Q: What does r²SCAN with HSE06 band edges give for Cl at the S position in Y₂S₃ (Pnma, orthorhombic) (4c position, (x, y, z) = (0.27, 0.25, 0.19), growth chemical potentials minimizing the defect's E_form) (remark: Its formation energy is below zero at every Fermi level, so either the crystal takes up this defect in bulk, or a competing phase that would limit it isn't listed)?
A: The formation energy for EF in the middle of the band gap is -0.98 eV.